Calculated properties

LAK with a full core hole on r2SCAN geometries gives an O atom (neighbours In at 2.14 Å (which has 4 O), In at 2.21 Å (6 O), In at 2.27 Å (5 O), In at 2.27 Å (6 O); 2.16 Å from the defect) at an O vacancy (charge +2; the missing O was bonded to 3 In and 1 Ga; nearest metals In at 2.1 Å, In at 2.2 Å, In at 2.6 Å, Ga at 2.6 Å and In at 3.6 Å) in amorphous In-Ga-O with In:Ga = 3:1 (1 eV broadening, energies calibrated against the measured ZnO peak) (remark: such values missed their lab check; a learned potential made the glass) an O K-edge XANES onset energy at σ = 0.25 Mb of 531.84 eV, an O K-edge XAS centroid (528–548 eV) of 537.79 eV, an energy position of peak 1 of 2 in the O K-edge X-ray absorption near-edge structure of 533.6 eV and a hν at the 2nd of 2 O K-edge absorption maxima of 537.0 eV.